PBEsol on r2SCAN geometries gives Fe on Rh's site in RhSi (Pnma) (remark: not checked against measurements) a solution energy of Fe relative to bulk Fe and bulk Rh of 1.17 eV.
optB86b-vdW on r2SCAN geometries predicts that Co on Si's site in MoSi2 (I4/mmm) (rich limits set by the pure elements or spontaneous vacancies, ignoring other compounds) (remark: not checked against measurements; may not be converged with the cell's size) has a solution energy of Co under Mo-rich conditions, relative to bulk Co of 1.39 eV and a solution energy of Co under Si-rich conditions, relative to bulk Co of 2.08 eV.
r2SCAN on r2SCAN+rVV10 geometries predicts that one N2 molecule in amorphous Si$_{40}$O$_{70}$ (SiOₓ, x = 1.75) (guest in the most stable position of one cell, its centre 3.23 Å from the nearest atom of the empty glass, nearest guest–host pair N–O at 3.11 Å) (remark: not checked against measurements; the glass is a bond-switching model) has a gas insertion energy E$_{ins}$ (w.r.t. the free gas, negative for binding) of -0.07 eV.
RPBE on r2SCAN geometries predicts that Ir on the Pt site in Al$_2$Pt (Fm-3m) (remark: not checked against measurements) has a solution energy of Ir relative to bulk Ir and bulk Pt of 0.54 eV.
optB86b-vdW on r2SCAN geometries predicts that Cr at an interstitial site in N$_3$Ta$_4$ (I4/mmm) (ordered-vacancy NaCl-type structure) (remark: not checked against measurements) has an E$_{sol}$(Cr) vs. bulk Cr of 5.70 eV.
RPBE on r2SCAN geometries predicts that Na_i in amorphous Ru$_{80}$P$_{20}$ (optimized from starting points in the largest free-volume pockets, avg. over sites) (remark: not checked against measurements; a learned potential made the glass) has an E$_{sol}$ vs. bulk Na of 2.02 eV.
DD-PBE0 on r2SCAN geometries gives Rh_i in amorphous Al$_2$SiO$_5$ (charge state -1, E$_F$ at midgap, averaged over the lowest-energy site of each cell) (remark: not checked against measurements; a learned potential made the glass) a solution energy (atomic Rh reference) of -0.14 eV.
PBEsol on rescaled r2SCAN geometries predicts that F bound to the C vacancy in CNTi$_2$ (I4$_1$/amd) (6-fold Ti-coordinated F, single N-on-C antisite, vacancy formation counted, reference HF minus H$_2$ for F, pure C for the removed atom) (remark: not checked against measurements) has an E$_{sol}$ (no ZPE) of 0.10 eV and an impurity solution energy after r2SCAN zero-point correction of 0.04 eV.
RPBE on r2SCAN geometries predicts that K on the Ta site in NTa$_2$ (P-31m) (rich limits from the elemental reference phases or the onset of spontaneous vacancy formation, neglecting secondary compound phases) (remark: not checked against measurements) has a solution energy of K under Ta-rich conditions, relative to bulk K of 5.44 eV and a solution energy of K under N-rich conditions, relative to bulk K of 4.26 eV.
optB86b-vdW on r2SCAN geometries predicts that Be on the Mo site in MoN (Pnma) (rich limits from the elemental reference phases or the onset of spontaneous vacancy formation, neglecting secondary compound phases) (remark: not checked against measurements; the perfect host can distort, which makes this less sure) has a solution energy of Be under Mo-rich conditions, relative to bulk Be of 0.42 eV and a solution energy of Be under N-rich conditions, relative to bulk Be of -0.65 eV.
RPBE on r2SCAN geometries predicts that Cr on the Nb site in NNb$_2$ (P-31m) (rich limits from the elemental reference phases or the onset of spontaneous vacancy formation, neglecting secondary compound phases) (remark: not checked against measurements) has a solution energy of Cr under Nb-rich conditions, relative to bulk Cr of 1.39 eV and a solution energy of Cr under N-rich conditions, relative to bulk Cr of 0.17 eV.
RPBE on r2SCAN geometries gives Co on the C site in CHf (Fm-3m) (remark: not checked against measurements) a Co impurity formation energy, referenced to bulk Co and diamond of 4.69 eV.
optB86b-vdW on r2SCAN geometries predicts that Ge on the Si site in Ni$_2$Si (Pnma) (rich limits from the elemental reference phases or the onset of spontaneous vacancy formation, neglecting secondary compound phases) (remark: not checked against measurements) has a solution energy of Ge under Ni-rich conditions, relative to bulk Ge of -0.87 eV and a solution energy of Ge under Si-rich conditions, relative to bulk Ge of 0.74 eV.
r2SCAN gives O bound to the Si vacancy in NiSi (Pnma) (O coordinated by 1 Si and 3 Ni, vacancy formation energy included, O referenced to O$_2$ gas and removed Si to elemental Si) (remark: not checked against measurements) an E$_{sol}$ (no ZPE) of 0.59 eV and a heat of solution with zero-point correction of 0.62 eV.
PBEsol on r2SCAN geometries gives Zn on the N site in N$_5$Ta$_4$ (I4/m) (energetically preferred site among the inequivalent ones) (remark: not checked against measurements) an E$_{sol}$(Zn) vs. bulk Zn and N$_2$ of 4.02 eV.
r2SCAN predicts that interstitial Pd in NbN (P-6m2) (remark: not checked against measurements) has an E$_{sol}$(Pd) vs. bulk Pd of 11.18 eV.